isolated neutral Ga–Ba diatomic system, lowest electronic state found, relative to the separate atoms by scalar-relativistic MP2 (remark: not checked against measurements) → interaction energy (1.5 Å apart) 28.39 eV, interaction energy (1.6 Å apart) 19.81 eV, interaction energy (1.8 Å apart) 9.711 eV, interaction energy (2 Å apart) 4.725 eV, interaction energy (2.2 Å apart) 2.235 eV, interaction energy (2.4 Å apart) 0.772 eV
amorphous In-Ga-Zn oxide (In:Ga:Zn = 3:1:2), O atom (bonded to 4 In at 2.10 to 2.40 Å), defect-free, quenched sample 7 by r²SCAN with semicore states (remark: such values missed their lab check; a learned potential made the glass) → quadrupole coupling C_Q of ¹⁷O -1.71 MHz
amorphous In-Ga-Zn-O (In:Ga:Zn = 1:3:6), O atom (bonded to 1 Ga and 2 Zn; 3.35 Å from the defect) at interstitial H (charge -1; as a hydroxyl; nearest metals Zn at 2.3 Å, Zn at 2.4 Å, Ga at 2.4 Å, Zn at 2.7 Å and Zn at 2.9 Å) by DFT-r2SCAN (remark: not checked against measurements; a learned potential made the glass; metals trap two of the electrons, and in HSE06 such forms are almost never as stable as charge +1; without the cell's charged background, about 0.2 eV higher per unit of positive charge; with the core hole its sign may differ) → initial-state O 1s binding-energy shift (relative to its element's mean in the defect-free film) -0.27 eV, initial-state O 1s binding-energy shift (relative to the same atom without the defect) 0.08 eV
amorphous In-Ga-Zn oxide (In:Ga:Zn = 4:1:1), O atom (bonded to 2 In and 1 Ga; 2.72 Å from the defect) at interstitial H (charge -1; as H on metal; nearest metals In at 1.8 Å, In at 1.9 Å, Zn at 3.1 Å, In at 3.3 Å and Ga at 3.3 Å) by LAK on r²SCAN geometries (remark: such values missed their lab check; a learned potential made the glass; usually not the lowest form at this charge) → quadrupole coupling C_Q of ¹⁷O 3.38 MHz
non-crystalline SiO2 with 4.1 surface OH groups per square nanometer, reaction O-H* + InMe3 → O-InMe2* + CH4 (InMe3 = trimethylindium) at a full inhibitor layer of (dimethylamino)trimethylsilane (bound by SiMe3(NMe2) + H* → SiC3H9* + C2H7N; 2.8 per nm²), less one molecule per cell,, 1.45 nm² cell, gas at 10 Pa by transition-state theory on ωB97M-V//r²SCAN+rVV10 (remark: not checked against measurements; one patch of a glass that a learned potential made; the slab has a lower form; with estimated vibrations) → Arrhenius activation energy of the reaction from the adsorbed state (250 °C) 0.80 eV, log10 of the rate constant of the reaction from the adsorbed state in s⁻¹ (250 °C) 5.4, log10 of the reverse rate constant in s⁻¹ (250 °C) -7.0, Arrhenius activation energy of desorption of the gaseous product (250 °C) 0.12 eV, log10 of the rate constant of desorption of the gaseous product in s⁻¹ (250 °C) 12.0, log10 of the reaction probability per collision (250 °C) -6.8
gas-phase electron–ZrH2 collision process yielding the ZrH⁺ fragment ion, a neutral H atom and 2 free electrons by B2GP-PLYP-D3(BJ)//ωB97X-D3(BJ) (remark: not checked against measurements) → thermochemical threshold energy at 0 K 9.50 eV
dissociation of adsorbed BN into B and N adatoms on Si-terminated IrSi(011) (lattice constants b < a < c) by harmonic transition-state theory on rev-vdW-DF2 (remark: this method missed its lab check on barriers) → log10 of the forward rate constant in s⁻¹ (200 °C) -15.7, log10 of the forward rate constant in s⁻¹ (300 °C) -10.7, log10 of the forward rate constant in s⁻¹ (400 °C) -7.2, log10 of the backward rate constant in s⁻¹ (300 °C, per site at unit coverages) 8.6
bare monoclinic-phase HfO2 (-111) substrate, surface Hf atom (bonded to 6 O, and to N of the adsorbate; 1.1 Å below the adsorbate-free surface's top heavy atom) beside intact adsorbed NH3, coverage 0.76 per nm² by PBEsol ΔSCF on r²SCAN+rVV10 geometries (remark: its lab check passed, but had no case like this; its calibration, in a metal, may not carry over; less sure for a transition metal in a compound) → core-level Hf 4f7/2 binding energy (from the vacuum level of the adsorbate-free surface, calibrated to one measured line) 21.47 eV
amorphous Ga-Zn oxide (Ga:Zn = 2:1), Ga atom (bonded to 5 O; 3.91 Å from the defect) at interstitial H (charge +1; as a hydroxyl; nearest metals Zn at 2.2 Å, Zn at 2.4 Å, Zn at 2.5 Å, Ga at 2.7 Å and Zn at 2.9 Å) by LAK on r²SCAN geometries (remark: such values missed their lab check; a learned potential made the glass) → quadrupole coupling C_Q of ⁷¹Ga 10.1 MHz
bare Ru(0001) slab, F atom (in F5W; bonded to W) of the adsorbed product of the step WF6 → WF5* + F*, coverage 0.99 per nm² by r²SCAN+rVV10 (remark: the product may have lower forms) → bond length F-W 1.85 Å, height above the adsorbate-free surface's top heavy atom 3.5 Å
amorphous In-Ga-Zn-O (In:Ga:Zn = 2:1:3), O atom (of a hydroxyl; neighbours Zn at 1.97 Å (which has 4 O), Ga at 2.18 Å (5 O), In at 2.26 Å (6 O); H at 1.009 Å; 1.01 Å from the defect) at interstitial H (charge -1; as a hydroxyl; nearest metals Ga at 2.4 Å, Zn at 2.5 Å, Zn at 2.5 Å, In at 2.5 Å and Zn at 2.6 Å) by HSE06 ΔSCF on r²SCAN geometries (remark: a learned potential made the glass; it may ionize in a larger cell; metals trap two of the electrons, and in HSE06 such forms are almost never as stable as charge +1; includes a lasting rearrangement of the glass; without the cell's charged background, about 0.2 eV higher per unit of positive charge) → core-level O 1s binding-energy shift (relative to its element's mean in the defect-free film) 0.91 eV
surface step cyclo[CH(SiCl3)CHCHCHCH]* → (Cp)* + SiCl3* on the Ru/Si-terminated CsCl-type RuSi(110) surface by r²SCAN+rVV10//rev-vdW-DF2 (remark: not checked against measurements) → reaction energy (each species adsorbed separately) -0.79 eV
bare Mo(110), HfCl4 adsorbed on a full inhibitor layer of bis(dimethylamino)dimethylsilane (bound by SiMe2(NMe2)2 → SiC6H17N2* + ½ H2; 2.0 per nm²), less one molecule per cell,, 1.54 nm² cell, gas at 10 Pa by transition-state theory on optB88-vdW//r²SCAN+rVV10 (remark: not checked against measurements; with estimated vibrations) → log10 of the equilibrium fractional coverage by the intact molecule, ignoring reactions (250 °C) 0.0
the gas-phase ion-pair formation e⁻ + Ni(CO) → Ni⁻ + CO⁺ + e⁻ by PBE0-D3(BJ)//ωB97X-D3(BJ) (remark: not checked against measurements; the double hybrid and the other functionals disagree) → thermochemical threshold energy at 0 K 14.36 eV
first saddle point on the reaction path for Ge–Si bond rupture by HCl in water-solvated Ge(SiH3)(OH)2-SiH3 (cluster model for SiGe), 3 further explicit waters, etchant at 1 mol/L, its parts already together, direct path with no adduct; at this point: Ge-Cl forms and Ge-Si breaks by B3LYP-D4/C-PCM → Ge-Si distance (bond to the leaving group) 3.652 Å, magnitude of the imaginary frequency 35 cm-1, Ge-Cl distance (forming bond) 2.199 Å, angle between the forming bond and the bond to the leaving group 164 degrees
C in Fd-3m, Au_C defect, neutral, 3 unpaired electrons, 1e20 defects/cm³ by HSE06 (partly with r²SCAN force constants) + T-matrix and Boltzmann transport (remark: the same calculation in r2SCAN missed its lab check; leaves out scattering by the defect's spin or reorientation; from a small supercell, whose images affect the defect strongly) → mean phonon-defect scattering rate from the mass change alone (4 THz) 31 ns⁻¹, mean phonon-defect scattering rate from the mass change alone (6 THz) 1600 ns⁻¹, mean phonon-defect scattering rate from the mass change alone (8 THz) 230 ns⁻¹, mean phonon-defect scattering rate from the mass change alone (12 THz) 75 ns⁻¹, mean phonon-defect scattering rate from the mass change alone (16 THz) 55 ns⁻¹, mean phonon-defect scattering rate from the mass change alone (24 THz) 75 ns⁻¹
gaseous Sn(OH)⁻, triplet, anion of: hydroxotin by ωB97X-D3(BJ) → Hirshfeld charge on the Sn atom -0.60 e, Hirshfeld charge on the hydroxo ligand -0.40 e, Hirshfeld spin population on the Sn atom 1.89, Hirshfeld spin population on the hydroxo ligand 0.11
sinoite (Si2ON2), S_O defect by r²SCAN with HSE06 band edges (remark: such peaks were too low in GaN) → emission peak if radiative (hole capture at charge -2) 3.84 eV
thermal ALD of Al3Ti on Al-terminated Al3Ti(110) from Ti(CH3)2Cp2, then Al(CH3)2Cl, then H2, doses: 10 Pa for 2 s then 100 Pa for 10 s then 100 Pa for 10 s, with 5 s purges by a mean-field microkinetic model on r²SCAN+rVV10//rev-vdW-DF2 (worse than guessing on published processes) (remark: this model missed its lab check; the model has no sink for the precursor's carbon, so any that stays limits growth; saturation is unsure, as dense layers rebuild the surface; no growth of Al3Ti, with solid TiC favoured; that may be false, as this functional puts deposition too far uphill; not yet steady) → net Al growth per cycle (200 °C) 0.00 atoms/nm², net Ti growth per cycle (200 °C) 0.00 atoms/nm²
Pt(MeCp)Me3 adsorbed on TiN(111), with a full layer of NH in the places of the next N, coverage 1.08 per nm², intact by vdW-DF2 (remark: not checked against measurements; an idealized termination) → adsorption energy (negative if bound) -0.63 eV
amorphous oxide of In and Zn in the atomic ratio 1:3, Zn atom (bonded to 4 O; 3.46 Å from the defect) at an O vacancy holding two H (charge +2; as one H on metal and a hydroxyl; the missing O was bonded to 2 In and 2 Zn; nearest metals Zn at 1.8 Å, Zn at 2.3 Å, In at 2.5 Å, In at 2.6 Å and Zn at 2.8 Å) by DFT-r2SCAN (remark: not checked against measurements; a learned potential made the glass; without the cell's charged background, about 0.2 eV higher per unit of positive charge; with the core hole its sign may differ) → initial-state Zn 1s binding-energy shift (relative to its element's mean in the defect-free film) -0.31 eV, initial-state Zn 1s binding-energy shift (relative to the same atom without the defect) 0.07 eV
Al in Fm-3m, randomly placed interstitial N atoms, 2.9 per 100 lattice sites, atoms at rest, averaged over directions by LDA + Kubo-Greenwood on PBEsol geometries (remark: not checked against measurements) → residual resistivity 9.9 μΩ cm, residual resistivity per defect concentration 3.4 μΩ cm per % of sites
reaction Al(CH3)2(Cp)* → Al(CH3)2* + (Cp)* on Al-terminated θ-CuAl2(001) by harmonic transition-state theory on RPBE//rev-vdW-DF2 (remark: DFT didn't follow the whole path; the reactant is unbound in this method, so this means little) → log10 of the forward rate constant in s⁻¹ (200 °C) 13.0, log10 of the forward rate constant in s⁻¹ (300 °C) 13.0, log10 of the forward rate constant in s⁻¹ (400 °C) 13.0
HfSiO4 in I41/amd, K_i defect by DFT-r2SCAN (remark: this charge state isn't settled) → Bader charge of the K atom (defect charge -1) 0.73 e
the gas-phase reaction GaMe3 → GaMe2 + Me by a collision-limit estimate on CCSD(T)//PBE0-D3(BJ) (remark: not checked against measurements) → log10 of an upper bound on the high-pressure rate constant in s⁻¹ (200 °C) -17.0, log10 of an upper bound on the high-pressure rate constant in s⁻¹ (300 °C) -10.8, log10 of an upper bound on the high-pressure rate constant in s⁻¹ (400 °C) -6.5
the gas-phase dissociation TaCl3I⁺ → TaCl3⁺ + I by ωB97M-V//ωB97X-D3(BJ) (remark: not checked against measurements) → dissociation energy at 0 K 3.28 eV
ZnGaInO4 in P2/m, Hf_In–Mg_Zn pair, Ga and Zn ordered in rows, charge +1, on the In site with 6 O at 2.17 to 2.23 Å by DFT-r2SCAN (remark: such values missed their lab check) → initial-state O 1s binding-energy shift from the perfect crystal (one atom 3.5 Å from the defect's centre) 0.68 eV, initial-state O 1s binding-energy shift from the perfect crystal (one atom 3.8 Å from the defect's centre) 0.23 eV, initial-state O 1s binding-energy shift from the perfect crystal (one atom 4.2 Å from the defect's centre) 0.74 eV, initial-state O 1s binding-energy shift from the perfect crystal (one atom 4.3 Å from the defect's centre) 0.69 eV, initial-state O 1s binding-energy shift from the perfect crystal (one atom 5.9 Å from the defect's centre) 0.54 eV
the gas-phase dissociative ionization e⁻ + CH2FCF3 → CF3CH2⁺ (rearranged) + F + 2 e⁻, parent molecule: 1,1,1,2-tetrafluoroethane by CCSD(T)//ωB97X-D3(BJ) → thermochemical threshold energy at 0 K 13.72 eV
reaction SiHI2(g) → SiHI(g) + I(g) by PBE0-D3(BJ)//ωB97X-D3(BJ) (remark: not checked against measurements) → bond dissociation energy at 0 K 2.14 eV
polar orthorhombic HfO2 (space group 29) with cation-site Cr at 6.25% and compensating O vacancies on 1.56% of the O sublattice, stress-free, one quasi-random Hf30Cr2O63 cell by DFT (LDA) (remark: not checked against measurements) → Hill bulk modulus 227 GPa, Hill shear modulus 111 GPa
CF2 on 2×1-reconstructed Si0.5Ge0.5(100) with both atoms of each dimer capped by one H, coverage 0.82 per nm², reacted: its C on 1 Ge and 1 Si, inserted into a surface bond, and in the surface 1 Ge-Si bond opened by rev-vdW-DF2//r²SCAN+rVV10 (remark: not checked against measurements; one random arrangement of the alloy; other products may be lower) → reactive adsorption energy from the gas (negative if exothermic) -2.22 eV
isolated neutral C–Os diatomic system, lowest electronic state found, relative to the separate atoms by scalar-relativistic CCSD(T) (remark: not checked against measurements; lacks spin-orbit coupling, which matters here) → interaction energy (0.8 Å apart) 123.6 eV, interaction energy (0.9 Å apart) 68.48 eV, interaction energy (1 Å apart) 36.88 eV, interaction energy (1.1 Å apart) 18.35 eV, interaction energy (1.2 Å apart) 7.097 eV, interaction energy (1.3 Å apart) 0.427 eV